Computed values

| Compound | System | Method | Oxygen–hydrogen bond length for the most positive hydrogen [Å] | E_ZPE [kJ mol⁻¹] | Coordination number of Sn |
|---|---|---|---|---|---|
| aqueous [Sn(C2H8NO)2(OH)2]²⁺ ion | distorted seesaw, singlet, ligand bound by 2 alcohol OH, protonated at amine N ×2 and coordinated alcohol O ×2; ligand, in any protonation state: ethanolamine | B3LYP-D4/C-PCM with no outer waters | 0.971 | 662.0 | 4 |